Mg3Cd3Zn2Se8 (space group P-4), Sb substituting for Cd (site 2 of 2), 1 in 6
functional: DFT (LDA)
remark: doubtful: it includes the strain energy of another functional's geometry
ΔE_sub: 2.66 eV

L12 Ru₃Nb (space group Pm-3m), point defect Zn_Nb, 1 in 8
functional: OFR2
remark: doubtful: it includes the strain energy of another functional's geometry
ΔE_sub: 1.85 eV